AlSb (aluminium antimonide) (space group F4̄3m, cubic), Cd_Al at the Sb core of the 90° Shockley partial dislocation, Burgers vector 1/6⟨112⟩, line along ⟨110⟩, glide plane (111), core structure: glide set, with the double-period reconstruction, one defect per 17.5 Å of line; HSE06 on r2SCAN geometries (remark: not checked against measurements); thermodynamically stable defect charge state at the core, midgap Fermi level: -1 e; most stable charge state in the bulk with the Fermi level at mid-gap: -1 e
Y atom dissolved interstitially in amorphous SiBCN with 8% H content, midgap Fermi level; PBEsol on r2SCAN geometries (remark: not checked against measurements; the glass is a bond-switching model; the cell was lower at charge 0, which isn't counted; the guest binds to a flaw of the glass in some cells); q of the most stable charge state: 1 e
an extra Pd atom in amorphous HfO2, Fermi level at mid-gap; r2SCAN+rVV10 on r2SCAN geometries (remark: not checked against measurements; a learned potential made the glass); q of the most stable charge state: 0.00 e
Si (space group Fd-3m), interstitial Zr at the Frank partial of interstitial type, Burgers vector 1/3⟨111⟩, line along ⟨110⟩, fault plane (111), core structure: 5/7 ring, with every atom fourfold, one defect per 15.4 Å of line; HSE06 on r2SCAN geometries (remark: not checked against measurements); thermodynamically stable defect charge state at the core, midgap Fermi level: 0.00 e; most stable charge state in the bulk with the Fermi level at mid-gap: 1 e; charge transition level ε(+1/0) at the dislocation core, relative to the bulk VBM: 0.50 eV; (+3/+2) transition level above the bulk valence band maximum for the defect in bulk material: 0.01 eV; (+2/+1) transition level above the bulk valence band maximum for the defect in bulk material: 0.16 eV; (+1/0) transition level above the bulk valence band maximum for the defect in bulk material: 0.95 eV
GaN (gallium mononitride) (space group P6₃mc, hexagonal), substitutional Co on the Ga site at a pure-screw threading dislocation (b = c), screw dislocation, b = [0001], line parallel to b, lowest-energy core configuration found, 1 defect per 10.4 Å of dislocation length; HSE06 on r2SCAN geometries (remark: not checked against measurements); thermodynamically stable defect charge state at the core, midgap Fermi level: 0.00 e; most stable charge state in the bulk with the Fermi level at mid-gap: -1 e; charge transition level ε(+1/0) at the dislocation core, relative to the bulk VBM: 1.54 eV; charge transition level ε(0/-1) at the dislocation core, relative to the bulk VBM: 2.46 eV; (+1/0) transition level above the bulk valence band maximum for the defect in bulk material: 0.08 eV; (0/-1) transition level above the bulk valence band maximum for the defect in bulk material: 1.48 eV
GaAs (gallium monoarsenide) (space group F4̄3m, cubic), Si substituting for Ga at the As-core vacancy-type Frank partial dislocation, b = 1/3⟨111⟩, line direction ⟨110⟩, stacking fault on (111), lowest-energy core structure found, one defect per 16.0 Å of dislocation line; HSE06 on r2SCAN geometries (remark: not checked against measurements); thermodynamically stable defect charge state at the core, midgap Fermi level: 1 e; most stable charge state in the bulk with the Fermi level at mid-gap: 1 e
interstitial Ir in a-C:H (36 at.% H), midgap Fermi level; HSE06 on r2SCAN geometries (remark: not checked against measurements; the glass is a bond-switching model; charge or spin leaves the guest in some cells); q of the most stable charge state: 0.00 e
Ag dissolved interstitially in a-SiCN:H with 21% H, midgap Fermi level; DD-PBE0 on r2SCAN geometries (remark: not checked against measurements; the glass is a bond-switching model; no lower charge was tried; the guest binds to a flaw of the glass in some cells); q of the most stable charge state: 1 e
Co dissolved interstitially in a-SiCN:H with 21% H, midgap Fermi level; r2SCAN+rVV10 on r2SCAN geometries (remark: not checked against measurements; the glass is a bond-switching model; the guest binds to a flaw of the glass in some cells); q of the most stable charge state: 0.00 e
interstitial Ir solute atom in amorphous Si:H with c_H = 10 at.%, midgap Fermi level; r2SCAN+rVV10 on r2SCAN geometries (remark: not checked against measurements; a learned potential made the glass; no lower charge was tried; an electronic state is unsure); q of the most stable charge state: 0.00 e
interstitial Be in organosilicate glass (SiCOH) with CH₂ making up a quarter of the inter-silicon bridges, midgap Fermi level; r2SCAN+rVV10 on r2SCAN geometries (remark: not checked against measurements; the glass is a bond-switching model; no lower charge was tried); q of the most stable charge state: 0.00 e
an extra Mg atom in amorphous WO3, Fermi level at mid-gap; r2SCAN (remark: not checked against measurements; a learned potential made the glass); q of the most stable charge state: 2 e
GaP (gallium monophosphide) (space group F4̄3m, cubic), Ga-site In in the core of the 90° Ga-core Shockley partial, Burgers vector 1/6⟨112⟩, line along ⟨110⟩, glide plane (111), core structure: glide set, with the double-period reconstruction, one defect per 15.4 Å of line; HSE06 on r2SCAN geometries (remark: not checked against measurements); thermodynamically stable defect charge state at the core, midgap Fermi level: 0.00 e; most stable charge state in the bulk with the Fermi level at mid-gap: 0.00 e
an extra Ge atom in amorphous SiO2 with one OH group to six Si, Fermi level at mid-gap; HSE06 on r2SCAN geometries (remark: not checked against measurements; the glass is a bond-switching model; no lower charge was tried); q of the most stable charge state: 0.00 e
interstitial Sn in a-C:H (36 at.% H), midgap Fermi level; DD-PBE0 on r2SCAN geometries (remark: not checked against measurements; the glass is a bond-switching model; no lower charge was tried); q of the most stable charge state: 0.00 e
Sn atom dissolved interstitially in amorphous LaAlO₃, midgap Fermi level; r2SCAN (remark: not checked against measurements; a learned potential made the glass); q of the most stable charge state: 2 e
extra Co atom in amorphous SiOₓ with x = 1.5, midgap Fermi level; DD-PBE0 on r2SCAN geometries (remark: not checked against measurements; the glass is a bond-switching model; no lower charge was tried); q of the most stable charge state: 0.00 e
SiC (carborundum) (space group F4̄3m, cubic), He_i at the C-terminated core of the Lomer dislocation, Burgers vector 1/2⟨110⟩, line along ⟨110⟩, glide plane (001), core structure: 5/7 ring, one defect per 12.3 Å of line; HSE06 on r2SCAN geometries (remark: not checked against measurements; the crystal between the cell's cores is strongly sheared); thermodynamically stable defect charge state at the core, midgap Fermi level: 0.00 e; most stable charge state in the bulk with the Fermi level at mid-gap: 0.00 e
Zn atom dissolved interstitially in amorphous SnO₂, midgap Fermi level; r2SCAN (remark: not checked against measurements; a learned potential made the glass); q of the most stable charge state: 2 e
W atom dissolved interstitially in amorphous Si₂N₂O, midgap Fermi level; DD-PBE0 on r2SCAN geometries (remark: not checked against measurements; a learned potential made the glass; no lower charge was tried; the guest binds to a flaw of the glass in some cells); q of the most stable charge state: 0.00 e
Rh atom dissolved interstitially in amorphous Al₃O₃N, midgap Fermi level; PBEsol on r2SCAN geometries (remark: not checked against measurements; a learned potential made the glass); q of the most stable charge state: 1 e
AlN (aluminium nitride) (space group P6₃mc, hexagonal), substitutional Y on the Al site at a pure-edge threading dislocation (b = a), Burgers vector 1/3⟨11-20⟩, line along [0001], glide plane (1-100), core structure: 4 ring, one defect per 10.0 Å of line; HSE06 on r2SCAN geometries (remark: not checked against measurements); thermodynamically stable defect charge state at the core, midgap Fermi level: 0.00 e; most stable charge state in the bulk with the Fermi level at mid-gap: 0.00 e